Simulation summary

Crystal & Space group & System & Method & Result \\
\hline
Ba$_{3}$ScTi$_{2}$O$_{9}$ & P-3m1, trigonal & Bi$_\text{Ti}$ center, 1 in 4 & GGA-PBEsol & density of states within about 0.4 eV of the Fermi level 0.420 states/eV per atom; spin polarisation near the Fermi level -10.72 %; net spin moment of the cell 0.610 μB; largest spin moment on one atom 0.095 μB \\
Pd$_{3}$In$_{7}$ & Im-3m, cubic & Mg$_\text{Pd}$ center, 1 in 12 & r²SCAN & density of states within about 0.4 eV of the Fermi level 0.217 states/eV per atom \\